adatom of Al on the Se face of free-standing Janus 2H-MoSSe monolayer by HSE06 (remark: such sites, shapes and spins missed their lab check) => height of the Al atom above the sheet's outer atomic plane (charge 0) 1.97 Å, Bader charge of the Al atom (charge 0) 0.83 e, distance from the Al atom to its nearest neighbour, Se (charge -1) 2.61 Å, height of the Al atom above the sheet's outer atomic plane (charge -1) 1.91 Å, Bader charge of the Al atom (charge -1) 0.81 e